Computed values

Task: estimate the HSE06+D3 result for F3H3Mo (R3m).
Answer: cell volume per atom 8 Å³/atom